With r2SCAN+rVV10, we obtain for SrIn2UCl8 [Pmmm] an electron density-of-states effective mass of 5.8 m_e, an effective density of states for electrons at T = 300 K of 3.5e+20 cm⁻³, a ΔE to next CB (same spin) of 0.00 eV, a separation between the spin-up and spin-down conduction band minima of 1.06 eV, an effective mass of holes of 1.6 m_e and a m*_DOS,h of 2.2 m_e.